rev-vdW-DF2 run on reaction Ta(N(CH3)2)(NH)* → Ta(HN(CH3)2)N* on N-terminated ε-TaN(10-11) (remark: this method puts whole depositions too far uphill) finished: reaction energy (each species adsorbed separately) = 0.40 eV
PBE0-D3(BJ) on r2SCAN+rVV10 geometries run on ZrO2 glass, reaction Zr-O + H2O → Zr-OH + H-O of one molecule with one Zr-O bond, one typical bond, r = 2.05 Å, θ(Zr–O–Zr) = 99°/125° to it, nearest neighbors of attacked Zr: 6 O, of leaving O: 3 Zr (remark: not checked against measurements; a learned potential made the glass; other bonds change too; the search is unsure in glasses with a metal) finished: energy of the molecule beside the bond before it reacts (relative to the free gas and the empty glass) = 0.98 eV
DLPNO-CCSD(T)/CBS//B3LYP-D4 plus ωB97M-V/SMD solvation run on the aqueous reaction H3PO4 + Si(OH)3(OGa(OH)2(H2O)) → Si(OH)3(OP(O)(OH)2) + Ga(OH)3(H2O), undissociated molecules at 1 mol/L in pure water, no explicit solvent (remark: checked against only a few measurements) finished: Gibbs energy of reaction at 25 °C = 16.2 kJ/mol
ωB97M-V/SMD//B3LYP-D4 with no outer waters run on the aqueous conversion of [Zn(HPO4)(H2O)5] (octahedral, singlet, ligand bound by 1 phosphoryl O, protonated at phosphoryl O) to [Zn(HPO4)(H2O)4] (trigonal bipyramidal, singlet, ligand bound by 1 phosphoryl O, protonated at phosphoryl O), balanced by liquid water; ligand, in any protonation state: phosphate (remark: not checked against measurements) finished: standard Gibbs energy change at 25 °C = 8.4 kJ/mol